When a (101) slab of tetragonal ZnAg$_{4}$Sc$_{5}$ [P4/mmm] (slab thickness = 6.6 Å) is calculated with DFT-PBEsol, the vacuum work function is 3.4 eV. We ran r2SCAN+rVV10 on the (100) surface of PtPd3Ni4 [I4/mmm] (7.5 Å film) and found that its vacuum work function is 4.9 eV. We ran DFT-r2SCAN on a (11$\bar{2}$0) slab of rhombohedral NiIrSi$_{4}$ [R$\bar{3}$m] (slab thickness = 5.9 Å) and found that its vacuum work function is 4.9 eV. When a (311) slab of cubic In$_{2}$Pt [Fm$\bar{3}$m] (slab thickness = 9.6 Å) is calculated with r2SCAN+SOC, the vacuum work function is 4.4 eV. We ran DFT-r2SCAN on a slab cut parallel to the (11$\bar{2}$0) plane of YMg$_{2}$As$_{2}$ (thickness: approx. 11 Å, indexing: ordered cell, substitution: Al for outermost Mg) and found that its vacuum work function is 3.9 eV. When the (100) surface of BaMgPt2Al [I-4m2] (4.3 Å film) is calculated with r2SCAN+SOC, the vacuum work function is 2.6 eV. We ran DFT-PBEsol on a (001) slab of monoclinic Sn$_{2}$PdLa$_{8}$ [C2/m] (slab thickness = 19.3 Å) and found that its vacuum work function is 3.1 eV. When a (10$\bar{1}$0) slab of rhombohedral BiInSe$_{2}$ [R$\bar{3}$m] (slab thickness = 3.7 Å) is calculated with DFT-PBEsol, the vacuum work function is 4.7 eV. When the (10-11) surface of CuAl4 [R-3m] (4.9 Å film) is calculated with DFT-r2SCAN, the vacuum work function is 4.3 eV. When a two-dimensional structure of trigonal Al$_{2}$Se$_{3}$ (aluminum selenide) [P3m1] (3 monolayers) is calculated with HSE06+D3(BJ) (remark: doubtful), the vacuum work function is 7.1 eV. When the (001) surface of YGe [I41/amd] (21.3 Å film) is calculated with DFT-PBEsol, the vacuum work function is 2.7 eV. We ran DFT-HSE06 on a (100) slab of orthorhombic Mg$_{5}$Sb [Cmmm] (slab thickness = 8.9 Å) and found that its vacuum work function is 3.8 eV.